Calculated properties

| Compound | Symmetry | Case | Method | Density of electronic states g(E) within roughly 0.2 eV on either side of the Fermi level [states/eV per atom] |
|---|---|---|---|---|
| Al3IrCa3Si2 | P-62m, #189 | (10-10) surface plane, film thickness 17.8 Å | HSE06 hybrid DFT | 0.485 |
| Mg8Bi | I4/mmm | (100) surface, 9.7 Å film | optB86b-vdW | 0.447 |